{"compound": "GaAlSb₂", "space_group": "P4̄m2", "system": "Pd atom occupying a Ga lattice site, an ordered alloy", "method": "HSE06", "d_min(Pd–Sb), q = 0 [Å]": 2.59, "Pd off-site displacement, q = 0 [Å]": 0.11, "d_min(Pd–Sb), q = -1 [Å]": 2.58, "Pd off-site displacement, q = -1 [Å]": 0.03, "d_min(Pd–Sb), q = -2 [Å]": 2.59, "Pd off-site displacement, q = -2 [Å]": 0.04}